Calculated properties

the gas-phase conversion of Hf(OH)3F to Hf(OH)4 via protonolysis by H2O with release of HF was studied in PW6B95-D3(BJ)//ωB97X-D3(BJ) (remark: the same calculation in ωB97M-V missed its lab check on activation energies; the saddle lies below the separated products), where its Δ‡H at 298 K (singlet PES, referenced to separated reactants) equals 16.0 kJ/mol.
Within PBEsol ΔSCF on r²SCAN+rVV10 geometries, a surface Ga atom (bonded to 3 O, and to Cl of the adsorbate; 0.1 Å below the adsorbate-free surface's top heavy atom; one of 2 alike) beside reacted MoO2Cl2 (split into ClMoO2 (on Ga and O) and Cl (on Ga)) on clean (010) surface of β-Ga2O3 (coverage 0.73 × 10¹⁴ cm⁻²) (remark: its lab check passed, but had no case like this; the surface is metastable, as it has a lower form; its calibration, in a metal, may not carry over; other products may be lower) is found to have a Ga 2p3/2 core ionization energy (relative to the vacuum level of the surface with no adsorbate, calibrated using one experimental peak) of 1123.53 eV.